Simulation summary

r2SCAN+rVV10 gives Cs2KZrCl6 [Fm-3m, No. 225] a site moments (Zr) of 0.55 μB.